At the GFN1-xTB (tight binding) level, AlB5N6 in Amm2 (remark: doubtful: it relaxed to a cell whose proportions differ from the given one's by over 8%) shows a direction-averaged hole mass mh (harmonic mean) of 1.802 mₑ.
At the rev-vdW-DF2 level, MnHfO2Br2 in Pmm2 (+1.2% uniaxial strain along [010]) (remark: doubtful) shows a direction-averaged hole mass mh (harmonic mean) of 1.678 mₑ.
At the PBE level, In2Te5 in I4/m shows a direction-averaged hole mass mh (harmonic mean) of 0.443 mₑ.
According to MS2, ordered Ga0.5Al0.5P in P-4m2 has a direction-averaged hole mass mh (harmonic mean) of 0.312 mₑ.
At the PBEsol level, ordered Al0.75In0.25N in I4/mmm (uniaxial strain ∥ [001]: +2.4%) (remark: doubtful) shows a direction-averaged hole mass mh (harmonic mean) of 0.445 mₑ.
At the LDA level, InSc2YN4 in I4/mmm (remark: doubtful) shows a direction-averaged hole mass mh (harmonic mean) of 0.466 mₑ.
At the PBE level, Zr2PbSrO6 in Pmm2 (pressurized to 2.5 GPa) (remark: doubtful) shows a direction-averaged hole mass mh (harmonic mean) of 1.911 mₑ.
At the r²SCAN level, a sheet of HgPbSe2 shows a direction-averaged hole mass mh (harmonic mean) of 0.114 mₑ.